Formula  Symmetry  System  Theory  Remark  Result
NbCoNiSi2  F222  -  LDA (VWN)  -  computed energy band gap 0.0 eV
TaWSe3Te  P3m1  under +1.5% shear between [0001] and [1-100]  rVV10  without LO-TO splitting  ω_max(Γ) 273 1/cm